Calculated properties

At the r2SCAN level, CsNb3O7 [Pnma] shows a volume of 16.1 Å³ per atom. At the r2SCAN level, Mg3Sc10N12 [R3] shows a volume of 11.8 Å³ per atom. At the r2SCAN+rVV10 level, LiBiSe2 [R-3m] shows a volume of 23.9 Å³ per atom. According to r2SCAN, LaMo6Se8 [R-3] has a volume of 21.3 Å³ per atom. At the r2SCAN level, Co21Ge2B6 [Fm-3m] shows a volume of 9.7 Å³ per atom. According to r2SCAN, AlZrTe [P4/nmm] has a volume of 22.5 Å³ per atom. At the r2SCAN level, K8Sr8PbSn7HCl38F [P1] shows a volume of 27.1 Å³ per atom. According to r2SCAN, Nb2Ag2Hg7Pb5S4 [P-3m1] has a volume of 24.1 Å³ per atom.